Calculated properties

formula, symmetry, case, functional, energy of adsorption of H₂O from the Heyd–Scuseria–Ernzerhof (HSE06) functional [eV], energy of adsorption of NH₃ from the Heyd–Scuseria–Ernzerhof (HSE06) functional [eV], adsorption energy of H₂O relative to that of NH₃ at the HSE06 level [eV]
triclinic AlO₄V, No. 2, (0 1 1̄) slab, the study of adsorption in HSE06 (starting from r²SCAN's structures), -1.44, -1.58, 0.14